Simulation summary

formula & case & theory & remark & net Ru gain per ALD cycle at a substrate temperature of 200 °C [atoms/nm²] & net Ru gain per ALD cycle at a substrate temperature of 300 °C [atoms/nm²] & net Ru gain per ALD cycle at a substrate temperature of 400 °C [atoms/nm²] \\
\hline
thermal ALD of Ru on Ru(10-15) from RuCp2, then O3 & doses: 10 Pa for 2 s then 100 Pa for 10 s, with 5 s purges & a mean-field microkinetic model on r2SCAN+rVV10//rev-vdW-DF2 (worse than guessing on published processes) & this model missed its lab check; every site acts as a step edge in the model; the precursor already loosens a ligand as it lands; the model has no sink for the precursor's carbon, so any that stays limits growth; saturation is unsure, as dense layers rebuild the surface; self-limited growth & 1.6 & 1.8 & 2.4 \\